TiCl4 on AlN(0001) terminated by a 3:1 mix of NH2 and NH3 on the top Al atoms, coverage 1.00 per nm², intact | r2SCAN+rVV10 (remark: the slab has an unscreened polarization field) | net Bader charge of the adsorbate -0.03 e | vacuum energy level shift on adsorption 0.18 eV
interstitial H near the interface of Al2O3 on Al0.25Ga0.75N(0001), 1.4 Å into the amorphous Al2O3 from interface 1, the Ga face, (0001), of Al0.25Ga0.75N against Al2O3, bonded to 1 H at charge +1, bonded to 1 Al + 1 Ga at charge -1 | HISS (remark: one site in one model; a metastable level in HSE06; the defect moves or rebonds away from this site; its depth differs with its charge; the same calculation in HSE06 missed its lab check) | Et − Ev (0/-1), Al0.25Ga0.75N 3.08 eV
gaseous LaH2(OH)⁺, doublet, rearranged, cation of: dihydrido(hydroxo)lanthanum | ωB97X-D3(BJ) | ZPE correction 0.732 eV | smallest harmonic wavenumber 129 cm^-1 | highest ν_harm 3990 cm^-1
trisilylamine adsorbed on hydroxylated monoclinic HfO2(-111), with 2.3 terminal OH and 2.3 bridging OH per nm², coverage 0.76 per nm², intact | RPBE-D3//r2SCAN+rVV10 (remark: not checked against measurements) | Ead (negative values indicate attraction to the surface) -0.82 eV
AlTi (P4/mmm), S_i diffusion, in the fastest direction, along [001], under 1 bar of S2, as if the solution stayed dilute and no compound formed | r2SCAN+rVV10 + harmonic transition-state theory on rescaled r2SCAN geometries and vibrations (remark: not checked against measurements; run without spin, though r2SCAN would give the crystal moments; beyond the dilute limit, so only a formal value) | common logarithm of the permeability coefficient in atoms per metre per second at 100 °C -4.8
amorphous InGaZnO4 with 6.9 OH groups/nm², C atom (in CH3; bonded to 3 H, and to Ga of the surface) of reacted GaMe3 (split into C2H6Ga (on O) and CH3 (on Ga)), coverage 0.86 per nm² | PBEsol ΔSCF on r2SCAN+rVV10 geometries (remark: its lab check passed, but had no case like this; one small patch, and a learned potential made the glass; the surface is metastable, as it has a lower form; other products may be lower) | C 1s BE (vs. E_vac of the adsorbate-free surface, one-point calibration to experiment) 288.42 eV
gaseous GaMe3(AsH3), name: (arsine)trimethylgallium | PBE0-D3(BJ)//ωB97X-D3(BJ) (remark: not checked against measurements; the ion is at best metastable; a dipole-bound anion wouldn't show in this basis) | EA_adiab 0.07 eV
the aqueous conversion of [Ta(C6H5O)(OH)4(H2O)] (octahedral, singlet, ligand bound by 1 phenolic O) to [Ta(C6H5O)(OH)4] (trigonal bipyramidal, singlet, ligand bound by 1 phenolic O), balanced by liquid water; ligand, in any protonation state: phenolate | LC-ωPBE-D3(BJ)/SMD//B3LYP-D4 with no outer waters (remark: not checked against measurements) | standard Gibbs energy change (ΔG°, 25 °C) 16.2 kJ/mol
LuAuAl (P-62m), r2SCAN structure | LAK | average Fermi velocity 5.75 ×10⁵ m/s
gas-phase electron-impact dissociative ionization ClNO2 + e⁻ → Cl⁺ + NO2 + 2e⁻ | ωB97M-V//ωB97X-D3(BJ) (remark: not checked against measurements) | thermochemical onset at 0 K 14.44 eV
Ni (Fm-3m), Cd_Ni | PBEsol (remark: the same calculation in RPBE missed its lab check) | V_rel 7.8 Å³ | strain derivative of the formation energy under tensile biaxial strain in the (111) plane -156 meV/% | slope of defect formation energy vs. axial tensile strain, uniaxial stress in the [100] direction -30 meV/%
atomic K incorporated interstitially in a-C:H ([H] = 36 at.%), charge +1, mean over cells | r²SCAN (remark: not checked against measurements; the glass is a bond-switching model; a lower path may be missing) | Em (10 Å, from lowest-energy site) 1.46 eV
Si2W (I4/mmm), C11b structure, under a constant hydrostatic tension of 2 GPa, in tension along [001], other stresses relaxed, stress and strain counted from the hydrostatic state | PBEsol (remark: past the first instability in r2SCAN) | tensile Cauchy stress σ at a strain of 10% 31.1 GPa | tensile Cauchy stress σ at a strain of 12.5% 33.6 GPa | tensile Cauchy stress σ at a strain of 15% 34.8 GPa | tensile Cauchy stress σ at a strain of 17.5% 35.4 GPa | tensile Cauchy stress σ at a strain of 20% 34.6 GPa | tensile Cauchy stress σ at a strain of 22.5% 33.5 GPa
Te-doped antipolar orthorhombic Pbca Hf0.5Zr0.5O2 with 12.5% of the cation sites occupied by Te, stress-free, one quasi-random Hf14Zr14Te4O64 cell | r2SCAN+rVV10 | average Bader charge per Te atom 2.48 e | average Bader charge per Hf atom 2.73 e | average Bader charge per Zr atom 2.69 e | average Bader charge per O atom -1.34 e
clean W(110) vs. a-Si3N4 bearing 4.3 NH2/nm² and 4.3 NH/nm², initial uptake of Mo(CO)6 after the inhibitor aniline (100 Pa; a full layer wherever it stays), precursor at 10 Pa | transition-state theory on optB88-vdW//r2SCAN+rVV10 (no better than guessing on published processes) (remark: r2SCAN+rVV10 missed its lab check on sticking probabilities; first steps on ideal surfaces, not a film's selectivity; one patch of a glass that a learned potential made; the slab has a lower form; this approach missed its lab check on selectivity; uptake on W(110) may be too high) | lg of the substrate-to-substrate uptake rate ratio, W(110) divided by Si3N4, T = 150 °C 10.4 | lg of the substrate-to-substrate uptake rate ratio, W(110) divided by Si3N4, T = 250 °C 9.2 | lg of the substrate-to-substrate uptake rate ratio, W(110) divided by Si3N4, T = 350 °C 8.4
gaseous SnMe2(OMe), name: methoxodimethyltin | PBE0-D3(BJ)//ωB97X-D3(BJ) (remark: not checked against measurements) | ionisation energy (vertical) 7.42 eV | IP_ad 6.51 eV | vertical electron affinity EA_v 1.19 eV | EA_adiab 1.84 eV | vertical detachment energy of the anion 2.36 eV
Ru(dmbd) adsorbed on Ru(10-15), dmbd: 2,3-dimethylbutadiene | r2SCAN+rVV10//rev-vdW-DF2 (remark: the same calculation in rev-vdW-DF2 missed its lab check) | formation energy, ΔE_form, using solid Ru, CH4 gas and H2 gas as references 3.50 eV
CW (P-6m2), Mg_i | RPBE on r2SCAN geometries (remark: not checked against measurements) | E_sol(Mg) vs. bulk Mg 8.91 eV
PdSi (Pnma), V_Si | RPBE + dilute-defect thermodynamics with r2SCAN vibrations (remark: the same calculation in r2SCAN missed its lab check on diffusion in compounds) | base-10 logarithm of the equilibrium number of defects per lattice site at 400 °C in the stoichiometric compound -6.0 | base-10 logarithm of the equilibrium number of defects per lattice site at 400 °C in off-stoichiometric material with 0.2 at.% excess palladium -2.4 | base-10 logarithm of the equilibrium number of defects per lattice site at 400 °C in off-stoichiometric material with 0.2 at.% excess silicon -8.7
gaseous TaF4(OSiMe3), name: tetrafluoro(trimethylsiloxo)tantalum | ωB97X-D3(BJ) | stockholder (Hirshfeld) charge on Ta 0.98 e | least positive Hirshfeld partial charge among the fluorine atoms -0.24 e | maximum Hirshfeld partial charge among the F atoms -0.23 e | Hirshfeld charge on the trimethylsiloxo ligand -0.04 e
gaseous NbCl, name: niobium monochloride | ωB97M-V//ωB97X-D3(BJ) (remark: a ground state's spin is unsure) | anion relaxation energy (E_relaxed − E_neutral geometry) -0.05 eV
hydrogen interstitial (H_i) in a-In-Ga-Zn-O with In:Ga:Zn = 1:3:2, 168-atom sample no. 4 | DD-PBE0 (remark: a learned potential made the glass; the activation energy is too high, to judge by measurements) | percolation barrier for migration, referenced to the deepest site, charge +1 1.32 eV
wurtzite Al0.75Sc0.25N in which Ca replaces 12.5% of the cations and 4.17% of the N sites are left vacant for charge compensation, stress-free, one quasi-random Al30Sc12Ca6N46 cell, lowest unconstrained path found for polarization reversal in 48 formula units | HSE06 on r2SCAN+rVV10 geometries | theoretical E_gap (at the transition state) 1.72 eV
eta-AuSn4 (Ccce), r2SCAN structure, axes c < a < b | r²SCAN | average Fermi velocity 9.03 ×10⁵ m/s
gas-phase reaction Nb(NEt2)5 → Nb(NHEt)(NEt2)4 + C2H4 | r2SCAN-D4//PBE0-D3(BJ) (remark: not checked against measurements) | ΔH‡ (298 K), one step 255.7 kJ/mol
Si2Ti (Fddd), C54 structure, axes b < a < c, in compression along [010], other stresses relaxed | PBEsol | compressive Cauchy stress at a compressive strain of 0.8% 2.60 GPa | compressive Cauchy stress at a compressive strain of 2% 6.76 GPa | compressive Cauchy stress at a compressive strain of 4% 14.3 GPa | compressive Cauchy stress at a compressive strain of 6% 22.6 GPa | compressive Cauchy stress at a compressive strain of 8% 31.2 GPa | compressive Cauchy stress at a compressive strain of 10% 39.8 GPa
Al at the Σ11 (113)[1-10] symmetric tilt grain boundary of fcc Rh, one solute atom per 0.84 nm² | r²SCAN (remark: this method missed its lab check) | E_seg,min (from a bulk Rh substitutional site, negative if bound) -0.10 eV
pair of neutral Be and Cl atoms in vacuum, lowest electronic state found, relative to the separate atoms | scalar-relativistic ωB97M-V (remark: not checked against measurements) | interatomic potential energy U(r) at r = 0.3 Å 769.9 eV | interatomic potential energy U(r) at r = 0.35 Å 541.3 eV | interatomic potential energy U(r) at r = 0.4 Å 388.3 eV | interatomic potential energy U(r) at r = 0.45 Å 284.7 eV | interatomic potential energy U(r) at r = 0.5 Å 213.8 eV | interatomic potential energy U(r) at r = 0.6 Å 129.4 eV
gaseous IO, name: iodine monoxide | binary-encounter-Bethe (BEB) theory on Hartree-Fock orbitals with an ωB97M-V threshold (remark: not checked against measurements) | electron-impact ionization rate constant (Maxwellian EEDF, Te = 2 eV) 2.1e-16 m³/s | electron-impact ionization rate constant (Maxwellian EEDF, Te = 3 eV) 1.6e-15 m³/s | electron-impact ionization rate constant (Maxwellian EEDF, Te = 5 eV) 9.7e-15 m³/s | electron-impact ionization rate constant (Maxwellian EEDF, Te = 10 eV) 4.6e-14 m³/s
regular Zn–O bond near the interface between amorphous InGaZnO4 and amorphous HfO2 on top of it, 0.4 Å into the amorphous HfO2 from interface 1, total charge 0, reaction: among the atoms of Zn-O + HF, a step that breaks Ga-O, Ga-O, Zn-O, Zn-O, O-H, Hf-O and Hf-O and forms Zn-O, O-H and Hf-O | HSE06 (remark: one path at one site in one model; not checked against measurements) | total-energy change from initial to final state -0.25 eV
diamond-cubic Ge (Fd-3m), interstitial As, charge -1, no free-carrier scattering | PBEsol (partly with r2SCAN force constants) + T-matrix and Boltzmann transport (remark: the same calculation in r2SCAN missed its lab check on dopants that give free carriers; from a small supercell, whose images affect the defect strongly; the host's gap nearly or wholly closes in this functional) | 300 K lattice thermal conductivity at a defect density of 1E17 cm-3 49.8 W m⁻¹ K⁻¹ | lattice thermal conductivity at 300 K for a defect concentration of 1 × 10¹⁸ cm⁻³ 48.6 W m⁻¹ K⁻¹ | phonon thermal conductivity at 300 K and a defect density of 1 × 10¹⁹ cm⁻³ 41.3 W m⁻¹ K⁻¹ | lattice thermal conductivity at 300 K for a defect concentration of 1 × 10²⁰ cm⁻³ 23.9 W m⁻¹ K⁻¹ | lattice thermal conductivity at 300 K for a defect concentration of 1 × 10²¹ cm⁻³ 8.81 W m⁻¹ K⁻¹
BN (F-43m), O_i, charge -2, no free-carrier scattering, 1e20 defects/cm³ | PBEsol (partly with r2SCAN force constants) + T-matrix and Boltzmann transport (remark: the same calculation in r2SCAN missed its lab check on dopants that give free carriers; the defect's scattering is probably a little low) | average phonon-defect scattering rate at 3 THz due to force-constant changes only 0.96 ns⁻¹ | average phonon-defect scattering rate at 4 THz due to force-constant changes only 3.2 ns⁻¹ | average phonon-defect scattering rate at 6 THz due to force-constant changes only 19 ns⁻¹ | average phonon-defect scattering rate at 8 THz due to force-constant changes only 68 ns⁻¹ | average phonon-defect scattering rate at 12 THz due to force-constant changes only 290 ns⁻¹ | average phonon-defect scattering rate at 16 THz due to force-constant changes only 240 ns⁻¹